First-principles data

Task: estimate the r2SCAN meta-GGA result for Sc2MgZrN in P4/mmm.
Answer: electrons per atom (filled shells, Sc 3d) 1.8, band centre from the Fermi level (filled shells, Sc 3d) -1.56 eV, electrons per atom (filled shells, Zr 4d) 3.1, band centre from the Fermi level (filled shells, Zr 4d) -1.59 eV, electrons per atom (filled shells, N 2p) 4.2 and band centre from the Fermi level (filled shells, N 2p) -4.40 eV